Calculated properties

- GaS, Se substituting for S in a sheet, 1 in 18: GGA-PBE CBM depth below vacuum 3.38 eV